First-principles data

* Ca3MgFe2O9 [P-3m1, No. 164]: DFT (PBEsol) net magnetic moment μ 0.00 μB per atom
* SrBi3Fe3TiO12 [R3, No. 146]: hybrid DFT (HSE06) net magnetic moment μ 0.75 μB per atom
* MnFeCo3Pd3 [P4mm]: DFT (PBEsol) net magnetic moment μ 1.50 μB per atom
* Ta2FeCu [P4/mmm, No. 123], on the lattice of Hf2FeCu: PBEsol+SOC net magnetic moment μ 0.27 μB per atom
* MnCo4Te6 [R-3, No. 148], -3% biaxial strain in the (0001) plane: hybrid DFT (HSE06) (remark: not the ground state) net magnetic moment μ 0.67 μB per atom
* Gd2AgZn [P4/mmm, No. 123], +2% biaxial strain in the (001) plane: hybrid DFT (HSE06) net magnetic moment μ 3.81 μB per atom
* KCrOsO6 [P312, No. 149]: DFT (r2SCAN) (remark: doubtful: two programs disagree under PBEsol) net magnetic moment μ 0.33 μB per atom
* Fe4GaAl5 [P4/mmm, No. 123], spins ferromagnetic: optB86b-vdW net magnetic moment μ 0.14 μB per atom
* H4CuO2Cl2 [Pmna], at 2.5 GPa: LDA+U net magnetic moment μ 0.11 μB per atom
* Sr2CoAsO6 [I4/m, No. 87]: BLYP (remark: not the ground state) net magnetic moment μ 0.39 μB per atom
* PuNTe [P4/nmm, No. 129]: DFT-LDA net magnetic moment μ 1.15 μB per atom
* LiCuVF6 [P312, No. 149]: DFT (r2SCAN) (remark: doubtful) net magnetic moment μ 0.11 μB per atom
* MnNi2Al [Cmmm, No. 65], on the lattice of MnPt2Al: vdW-DF2 net magnetic moment μ 1.11 μB per atom
* Fe2Co3Pt2Ni [Amm2, No. 38]: DFT (PBEsol) net magnetic moment μ 1.51 μB per atom
* MnFePtNi [Pmmm, No. 47]: DFT (PBEsol) net magnetic moment μ 0.00 μB per atom
* CoCd [P6/mmm, No. 191], spins 120° order: DFT (PBEsol) net magnetic moment μ 0.00 μB per atom